Calculated properties

rev-vdW-DF2 run on Al(N(CH3)2)Br2(ads) on Al3Ti(110) with outermost Al layer finished: C-N bond length within the adsorbate = 1.48 Å
rev-vdW-DF2 run on SiMe2Cl2 adsorbed on bare W(110), coverage 0.88 per nm², reacted: split into SiC2H6 (on W) and 2 × Cl (on W), 2 Si-Cl bonds opened (remark: the same calculation in r2SCAN+rVV10 missed its lab check; other products may be lower) finished: reactive adsorption energy from the gas (negative if exothermic) = -2.92 eV
r2SCAN-D4//PBE0-D3(BJ) run on gas-phase reaction Hf(NHMe)(OMe)3 → Hf(OMe)3 + NHMe (remark: not checked against measurements) finished: bond dissociation enthalpy at 298 K = 370.6 kJ/mol
DD-r2SCAN run on wurtzite beryllium oxide, boron atom occupying a beryllium lattice site (BBe), lowest-energy configuration for each charge state (remark: not checked against measurements) finished: transition level above valence band (+1/-1) = 8.82 eV, pressure coefficient of the transition level's height above the valence band (+1/-1) = 24 meV/GPa, pressure coefficient of the transition level's depth below the conduction band (+1/-1) = 27 meV/GPa
LAK on r2SCAN geometries run on amorphous In-Ga-Zn oxide (In:Ga:Zn = 10:1:1), O atom (bonded to 3 In; 3.26 Å from the defect) at interstitial H (charge +1; as a hydroxyl; nearest metals Ga at 2.4 Å, In at 2.6 Å, In at 2.9 Å, In at 3.1 Å and In at 3.3 Å) (remark: such values missed their lab check; a learned potential made the glass; includes a lasting rearrangement of the glass) finished: quadrupole coupling C_Q of ¹⁷O = 3.97 MHz
rev-vdW-DF2 run on reaction (EtCp)* → cyclo[C(CHCH3)CHCHCHCH]* + H* on Si-terminated NiSi2(111) (remark: this method missed its lab check) finished: activation barrier from the adsorbed reactant = 0.75 eV
r2SCAN-D4//ωB97X-D3(BJ) run on vapor-phase conversion of SiCl(CH3)3 and AlH3 into SiH(CH3)3 and AlH2Cl by exchange of ligands (remark: not checked against measurements) finished: activation enthalpy at 298 K (from separated reactants, singlet path) = -2.8 kJ/mol
transition-state theory on r2SCAN+rVV10 run on bare (111) face of copper, reaction [C4H4N]* + HfCp(NMe2)3 → NMe2* + [C4H4N]Hf(C5H5)(NMe2)2* (HfCp(NMe2)3 = (cyclopentadienyl)tris(dimethylamido)hafnium) at a full inhibitor layer of pyrrole (bound by pyrrole → C4H4N* + ½ H2; 4.0 per nm²), less one molecule per cell,, supercell area 1.48 nm², p_gas = 10 Pa (remark: not checked against measurements; from a constrained structure, not a true saddle; with estimated vibrations) finished: log10 of the prefactor of the reaction from the adsorbed state in s⁻¹ (250 °C) = 12.7, log10 of the rate constant of the reaction from the adsorbed state in s⁻¹ (250 °C) = 4.6
r2SCAN+rVV10 run on bare NiSi(010), in the setting Pnma, whose b is the shortest axis, O atom (bonded to H and C, and to Ni of the surface) of intact adsorbed HCOOH, coverage 0.89 per nm² (remark: the thin slab distorts; the surface is metastable, as it has a lower form) finished: bond length O-H = 0.97 Å, bond length O-C = 1.47 Å, bond length O-Ni (to the surface) = 2.08 Å, height above the adsorbate-free surface's top heavy atom = 1.9 Å
r2SCAN+rVV10 run on a free-standing (111) film of 2 cation layers cut from polar orthorhombic (Pca21) HfO2, polar axis c, with 4 H2O taken up on each face per 45 Å² cell (remark: not checked against measurements) finished: mean cation Bader charge in cation layer 1 (counted from the polarization's positive face) = 2.66 e, mean cation Bader charge in cation layer 2 (counted from the polarization's positive face) = 2.67 e
r2SCAN + Boltzmann transport with a constant relaxation time run on Au3KSn3 [Pmmn], r2SCAN-relaxed structure, a < b < c (remark: this method missed its lab check on Hall coefficients for a constant mean free path) finished: ordinary weak-field Hall coefficient at 295 K (negative if electron-like) (field along a) = 3.11 ×10⁻¹⁰ m³/C, ordinary weak-field Hall coefficient at 295 K (negative if electron-like) (field along b) = -1.45 ×10⁻¹⁰ m³/C, ordinary weak-field Hall coefficient at 295 K (negative if electron-like) (field along c) = -2.67 ×10⁻¹⁰ m³/C, ordinary weak-field Hall coefficient at 295 K (negative if electron-like) (averaged over directions) = -0.336 ×10⁻¹⁰ m³/C
r2SCAN+rVV10//rev-vdW-DF2 run on CH2CHCHCH2(ads) on Ru(10-15) (remark: the same calculation in rev-vdW-DF2 missed its lab check on binding energies) finished: harmonic free energy of adsorption at 10 Pa (200 °C) = -2.25 eV, harmonic free energy of adsorption at 10 Pa (300 °C) = -1.97 eV, harmonic free energy of adsorption at 10 Pa (400 °C) = -1.70 eV
r2SCAN+rVV10 run on strained H:Si(001)-2×1 (ε_∥ = +1.5%), neutral Sn atom on Si's site, calculated in a cell of 2.44 square nanometers (remark: its k-points omit Γ, so the gap may be too wide) finished: highest occupied level of the slab (with Sn in the third atomic layer (between the dimer rows), relative to vacuum) = -5.00 eV, lowest unoccupied level of the slab (with Sn in the third atomic layer (between the dimer rows), relative to vacuum) = -3.72 eV, highest occupied level of the slab (with Sn in the third atomic layer (under a dimer row), relative to vacuum) = -5.02 eV, lowest unoccupied level of the slab (with Sn in the third atomic layer (under a dimer row), relative to vacuum) = -3.74 eV
RPBE run on single platinum adatom on platinum (111) with a quarter-monolayer oxygen coverage (remark: the same calculation in r2SCAN+rVV10 missed its lab check on metal adatoms; the adatom is metastable, as it's lower once it enters or rearranges the surface; the added element's arrangement is assumed) finished: adsorption energy from the free atom (negative if bound) = -3.378 eV
hybrid DFT (HSE06) run on Si vacancy near the interface of HfO2/SiO2 on Si0.75Ge0.25(001) strained to Si, 1.7 Å into the Si0.75Ge0.25 from interface 1, the upper (001) face of Si0.75Ge0.25 against SiO2, at a site bonded to 1 Ge + 3 Si (remark: one site in one model; one charge is only metastable; a nearby site is lower; a lower state of another sort isn't counted; includes a wider rearrangement of the stack; this method missed its lab check) finished: transition level above valence band of Si0.75Ge0.25 (+1/0) = -0.30 eV, transition level below conduction band of Si0.75Ge0.25 (+1/0) = 1.21 eV, transition level above valence band of amorphous SiO2 (+1/0) = 3.92 eV, transition level below conduction band of amorphous SiO2 (+1/0) = 3.55 eV, transition level above valence band of amorphous HfO2 (+1/0) = 3.16 eV, transition level below conduction band of amorphous HfO2 (+1/0) = 2.40 eV
HISS run on wurtzite aluminum nitride [P63mc], nitrogen on the aluminum site (NAl), spin state with total moment 0 μB for defect charge 0 and 1 μB for defect charge -1, metastable form of the defect at charge -1 (remark: a lower electronic state was found; such values missed their lab check) finished: vertical emission energy if radiative (electron capture at charge 0) = 0.27 eV, vertical photoionization energy (electron release from charge -1) = 4.83 eV, vertical emission energy if radiative (hole capture at charge -1) = 1.79 eV, vertical photoionization energy (hole release from charge 0) = 6.34 eV